DFT results

formula; symmetry; system; functional; result
In5N4P; No. 160; -; r²SCAN; lowest q = 0 optical phonon frequency ν_opt (minus sign if imaginary) 39.17 cm-1
CaClInO2; No. 12; -; MACE-MPA-0 (machine-learned potential); lowest q = 0 optical phonon frequency ν_opt (minus sign if imaginary) 80.54 cm-1
H2HfTe; No. 160; -; PET-OMAD-S (machine-learned potential); lowest q = 0 optical phonon frequency ν_opt (minus sign if imaginary) 146.3 cm-1
Hg2SeTe2Zn; No. 44; -1.2% axial strain in the [100] direction; GGA-PBEsol; lowest q = 0 optical phonon frequency ν_opt (minus sign if imaginary) 17.86 cm-1
TiSiO4; I-4m2; -; r²SCAN+D3(BJ)-ATM; "lowest q = 0 optical phonon frequency ν_opt (minus sign if imaginary) 257.2 cm-1; mean high-frequency relative permittivity 4.585; directionally averaged long-wavelength refractive index 2.141; refractive index difference ne − no 0.068"
Bi3In4P; No. 215; same cell size and shape as In4AsBi3; optB88-vdW; lowest q = 0 optical phonon frequency ν_opt (minus sign if imaginary) 18.98 cm-1
AuSr2; No. 58; -; HSE; lowest q = 0 optical phonon frequency ν_opt (minus sign if imaginary) 34.19 cm-1
Ga2N5PSi2Sr2; No. 1; -; MACE-MPA-0+D3(BJ) (machine-learned potential); lowest q = 0 optical phonon frequency ν_opt (minus sign if imaginary) 74.38 cm-1